LDA on r²SCAN+rVV10 geometries gives a slab model of the orthorhombic Pca21 HfO2 (100) surface (free-standing, 6 cation layers) (polar axis c, 1×2 cell, bare, doped with 1 Al for Hf and 1 interstitial H per 51 Å² cell, dopants in the second cation layer) (remark: the same calculation in r2SCAN+rVV10 missed its lab check; includes a lasting rearrangement of the host; the doped film is only metastable with the dopants in the middle) a segregation energy from the film's middle (negative if favorable) of -1.073 eV per Al.